Calculated properties

Formula & Space group & System & Method & Result \\
\hline
As & P-3m1 & neutral As interstitial, 36-atom cell & rVV10 & mean density of states in a window of roughly ±0.4 eV centred on E_F 0.166 states/eV per atom \\
Au4 Ba3 Cu2 & C2/m, monoclinic & - & PBEsol & mean density of states in a window of roughly ±0.2 eV centred on E_F 0.399 states/eV per atom; VRH shear modulus G 20.94 GPa; VRH Young's modulus 55.52 GPa; Poisson's ratio (Voigt–Reuss–Hill average) 0.326; isotropic aggregate V_P 2.933 km s⁻¹; aggregate shear-wave velocity V_S 1.491 km s⁻¹ \\